DFT results

HfO2(-111) (monoclinic, hydroxylated, terminal OH 2.3/nm², bridging OH 2.3/nm²), RuO4 adsorbed, surface cell area 1.31 nm², p = 10 Pa by transition-state theory on r2SCAN+rVV10 (remark: not checked against measurements) → log10 of the equilibrium fractional coverage by the intact molecule, ignoring reactions (250 °C) -0.3
H/Si0.5Ge0.5(100)-(2×1) (two H per dimer, one on each atom), SiH3Cl adsorbed, surface cell area 1.22 nm², p = 10 Pa by transition-state theory on ωB97M-V//r2SCAN+rVV10 (remark: not checked against measurements; one random arrangement of the alloy) → log10 of the equilibrium fractional coverage by the intact molecule, ignoring reactions (250 °C) -8.4
amorphous SiO2 with 4.1 OH per nm², H2O adsorbed on a full inhibitor layer of octylphosphonic acid (bound by OctPO3H2 + OH* → PC8H18O3* + H2O; 4.1 per nm²), 1.45 nm² cell, gas at 10 Pa by transition-state theory on HSE06-D3(BJ)//r2SCAN+rVV10 (remark: r2SCAN+rVV10 missed its lab check on layers' densities and losses; one patch of a glass that a learned potential made; the reference surface relaxed to a lower form; the slab has a lower form) → log10 of the equilibrium fractional coverage by the intact molecule, ignoring reactions (250 °C) -5.5
clean Cu(111) surface, tricarbonyl(trimethylenemethane)ruthenium adsorbed on a full inhibitor layer of p-toluidine (bound by toluidine → C7H8N* + ½ H2; 4.0 per nm²), surface cell area 1.48 nm², p = 10 Pa by transition-state theory on rev-vdW-DF2//r2SCAN+rVV10 (remark: not checked against measurements; with estimated vibrations) → log10 of the equilibrium fractional coverage by the intact molecule, ignoring reactions (250 °C) -11.0
clean Ru(0001) surface, HfCl4 adsorbed on a full inhibitor layer of (dimethylamino)dimethyl(octyl)silane (bound by SiMe2(nOct)(NMe2) → SiC12H28N* + ½ H2; 1.9 per nm²), less one molecule per cell,, surface cell area 1.57 nm², p = 10 Pa by transition-state theory on r2SCAN+rVV10 (remark: not checked against measurements; it binds more strongly between the inhibitors; the reference layer relaxed to a lower form; with estimated vibrations) → log10 of the equilibrium fractional coverage by the intact molecule, ignoring reactions (250 °C) -8.6
non-crystalline RuO2 skin on Ru(0001) carrying 3.8 OH groups per nm² (native oxide of ruthenium, modelled), tetrakis(dimethylamido)hafnium adsorbed on a full inhibitor layer of acetylacetone (enol) (bound by Hacac + OH* → C5H7O2* + H2O; 2.5 per nm²), less one molecule per cell,, surface cell area 1.57 nm², p = 10 Pa by transition-state theory on r2SCAN+rVV10 (remark: not checked against measurements; one patch of a glass that a learned potential made; with estimated vibrations) → log10 of the equilibrium fractional coverage by the intact molecule, ignoring reactions (250 °C) -1.5
wurtzite CoO(0001) with 5.7 bridging OH per nm² (a model of cobalt's native oxide), bis(ethylcyclopentadienyl)ruthenium adsorbed on a full inhibitor layer of (dimethylamino)trimethylsilane (bound by SiMe3(NMe2) + H* → SiC3H9* + C2H7N; 2.8 per nm²), 1.40 nm² cell, gas at 10 Pa by transition-state theory on optB88-vdW//r2SCAN+rVV10 (remark: not checked against measurements; this method nearly closes the oxide's gap; with estimated vibrations) → log10 of the equilibrium fractional coverage by the intact molecule, ignoring reactions (250 °C) -7.4
amorphous Al2O3 with 7.2 OH/nm², HfCl4 adsorbed on a full inhibitor layer of bis(dimethylamino)dimethylsilane (bound by SiMe2(NMe2)2 + H* → SiC4H12N* + C2H7N; 1.8 per nm²), surface cell area 1.11 nm², p = 10 Pa by transition-state theory on rev-vdW-DF2//r2SCAN+rVV10 (remark: not checked against measurements; one patch of a glass that a learned potential made; the slab has a lower form; with estimated vibrations) → log10 of the equilibrium fractional coverage by the intact molecule, ignoring reactions (250 °C) -4.1
clean Mo(110) surface, MoO2Cl2 adsorbed on a full inhibitor layer of iodoethane (bound by EtI → C2H5* + I*; 2.6 per nm²), less one molecule per cell,, surface cell area 1.54 nm², p = 10 Pa by transition-state theory on rev-vdW-DF2//r2SCAN+rVV10 (remark: not checked against measurements; its electronic state is in doubt; with estimated vibrations) → log10 of the equilibrium fractional coverage by the intact molecule, ignoring reactions (400 °C) 0.0
pristine (100) surface of TiN, (ethylcyclopentadienyl)(pyrrolyl)ruthenium adsorbed on a full inhibitor layer of acetylacetone (enol) (bound by Hacac → C5H7O2* + ½ H2; 3.4 per nm²), surface cell area 1.78 nm², p = 10 Pa by transition-state theory on optB88-vdW//r2SCAN+rVV10 (remark: not checked against measurements; its electronic state is in doubt; with estimated vibrations) → log10 of the equilibrium fractional coverage by the intact molecule, ignoring reactions (250 °C) -7.9
bare W(110), MoF6 adsorbed on a full inhibitor layer of butylphosphonic acid (bound by BuPO3H2 → PC4H10O3* + ½ H2; 5.4 per nm²), 1.48 nm² cell, gas at 10 Pa by transition-state theory on rev-vdW-DF2//r2SCAN+rVV10 (remark: not checked against measurements; each molecule is taken to wait as the bound ion; the adsorbed precursor is ionized, so this holds only at about one per cell; with estimated vibrations) → log10 of the equilibrium fractional coverage by the intact molecule, ignoring reactions (400 °C) -0.1
bare (010) surface plane of NiSi (Pnma indexing, shortest cell edge along b), MoCl5 adsorbed on a full inhibitor layer of butanethiol (bound by BuSH → C4H9S* + H*; 4.4 per nm²), less one molecule per cell,, surface cell area 1.13 nm², p = 10 Pa by transition-state theory on r2SCAN+rVV10 (remark: not checked against measurements; the reference layer relaxed to a lower form; the slab has a lower form; with estimated vibrations) → log10 of the equilibrium fractional coverage by the intact molecule, ignoring reactions (400 °C) 0.0
bare Pt(111), H2O adsorbed on a full inhibitor layer of butylphosphonic acid (bound by BuPO3H2 → PC4H10O3* + ½ H2; 4.8 per nm²), 1.67 nm² cell, gas at 10 Pa by transition-state theory on rev-vdW-DF2//r2SCAN+rVV10 (remark: r2SCAN+rVV10 missed its lab check on layers' densities and losses) → log10 of the equilibrium fractional coverage by the intact molecule, ignoring reactions (250 °C) -9.1
clean C54-TiSi2(001) surface, MoCl5 adsorbed on a full inhibitor layer of ethanol (bound by EtOH → C2H5O* + H*; 5.1 per nm²), surface cell area 1.57 nm², p = 10 Pa by transition-state theory on rev-vdW-DF2//r2SCAN+rVV10 (remark: not checked against measurements; the adsorbed precursor is ionized, so this holds only at about one per cell; the slab has a lower form; with estimated vibrations) → log10 of the equilibrium fractional coverage by the intact molecule, ignoring reactions (400 °C) -4.5
hydroxylated hexagonal La2O3(0001), with 10.0 OH per nm², MoO2Cl2 adsorbed on a full inhibitor layer of aniline (bound by aniline + OH* → C6H6N* + H2O; 3.3 per nm²), less one molecule per cell,, 1.20 nm² cell, gas at 10 Pa by transition-state theory on rev-vdW-DF2//r2SCAN+rVV10 (remark: not checked against measurements; the slab has a lower form; the surface has many forms, and lower ones may exist; with estimated vibrations) → log10 of the equilibrium fractional coverage by the intact molecule, ignoring reactions (400 °C) -5.0
a-Si3N4 with an areal density of 4.3 per nm² for NH2 and 4.3 per nm² for NH, H2O adsorbed on a full inhibitor layer of 1,2,4-triazole (bound by triazole + NH2* → C2H2N3* + NH3; 3.4 per nm²), surface cell area 1.16 nm², p = 10 Pa by transition-state theory on ωB97M-V//r2SCAN+rVV10 (remark: r2SCAN+rVV10 missed its lab check on layers' densities and losses; one patch of a glass that a learned potential made; the slab has a lower form) → log10 of the equilibrium fractional coverage by the intact molecule, ignoring reactions (250 °C) -5.2
GaN(0001), with OH on three in four of the top Ga atoms and H2O on the rest, HfCl4 adsorbed, 1.05 nm² cell, gas at 10 Pa by transition-state theory on ωB97M-V//r2SCAN+rVV10 (remark: not checked against measurements; includes a surface proton's move; the polar slab has an unscreened field; the slab has a lower form) → log10 of the equilibrium fractional coverage by the intact molecule, ignoring reactions (250 °C) 0.0
bare cubic TaN(100), distorted, HfCl4 adsorbed on a full inhibitor layer of ethanol (bound by EtOH → C2H5O* + ½ H2; 7.8 per nm²), less one molecule per cell,, surface cell area 1.54 nm², p = 10 Pa by transition-state theory on r2SCAN+rVV10 (remark: not checked against measurements; its electronic state is in doubt; the adsorbed precursor has a lower state, perhaps behind a barrier; the ideal slab's distortion is peculiar to this cell; with estimated vibrations) → log10 of the equilibrium fractional coverage by the intact molecule, ignoring reactions (250 °C) -9.6